DFT results

Formula & Case & Functional & Remark & Result \\
\hline
OH-terminated α-cristobalite SiO$_2$(101) bearing 4.9 single Si–OH groups per square nanometer & C atom (bonded to 3 H and Ga; one of 3 alike) of intact adsorbed GaMe3, 0.61 nm⁻² coverage & r²SCAN ΔSCF on r²SCAN+rVV10 geometries & its lab check passed, but had no case like this & BE(C 1s) relative to E$_{vac}$ of the surface prior to adsorption (single-line experimental calibration) 288.81 eV \\
Ru(0001)-(1×1)-H with H in all fcc hollows & C atom (in C2H7N, which has no bond to the surface; bonded to 3 H and N; one of 2 alike) of reacted Sn(NMe2)4 (split into C6H18N3Sn (on Ru) and C2H7N (with H from the slab, with no bond to the surface)), 0.99 nm⁻² coverage & RPBE ΔSCF on r²SCAN+rVV10 geometries & its lab check passed, but had no case like this; other products may be lower; a charge-transfer final state, so the main line may lie higher & E$_B$(C 1s) (E$_F$ = 0, calibrated to one experimental line) 285.40 eV \\
clean m-HfO$_2$($\bar{1}$11) & C atom (in C4F5; bonded to 2 C and F) of reacted hexafluorobutadiene (split into C4F5 (on Hf and O) and F (on Hf)), 0.76 nm⁻² coverage & r²SCAN ΔSCF on r²SCAN+rVV10 geometries & its lab check passed, but had no case like this; other products may be lower; less sure, as electrons probably drifted into a level that the hole pulls down & BE(C 1s) relative to E$_{vac}$ of the surface prior to adsorption (single-line experimental calibration) 293.30 eV \\